r²SCAN run on Nb5Sn (Cmmm) finished: ΔEf = -0.12 eV per atom
r²SCAN run on Zr3GeO8 (I-42m) finished: ΔEf = -3.27 eV per atom
r²SCAN run on Pd6Au5As (Cmmm) finished: ΔEf = -0.19 eV per atom
r²SCAN run on Mg3Sn2O7 (Cmc21) finished: ΔEf = -2.36 eV per atom
r²SCAN run on D019 ZrNi3 (P63/mmc) finished: ΔEf = -0.44 eV per atom
r²SCAN run on Sc4In2O (I4/mmm) finished: ΔEf = -1.26 eV per atom
r²SCAN run on Sr3PtSn3 (Imm2) finished: ΔEf = -0.80 eV per atom
r²SCAN+rVV10 run on SbTe (P-3m1) finished: ΔEf = -0.11 eV per atom
r²SCAN run on Mn3Co4Ge (I4/mmm) finished: ΔEf = -0.19 eV per atom
r²SCAN run on SrS3 (Pc) finished: ΔEf = -1.20 eV per atom
r²SCAN run on Ti3V2Ge3 (P63/mcm) finished: ΔEf = -0.68 eV per atom
r²SCAN run on zinc blende Ge0.5Si0.5 (F-43m) finished: ΔEf = 0.01 eV per atom
r²SCAN+rVV10 run on Sc4SiTe3 (P2/c) finished: ΔEf = -1.25 eV per atom
r²SCAN run on TlIn5S6 (P21/m) finished: ΔEf = -0.71 eV per atom
r²SCAN run on thortveitite-type Ca2As2O7 (C2/m) finished: ΔEf = -2.27 eV per atom
r²SCAN run on NiCuAl (Cmcm) finished: ΔEf = -0.41 eV per atom
r²SCAN run on Ti2NbO6 (P42/mnm) finished: ΔEf = -3.14 eV per atom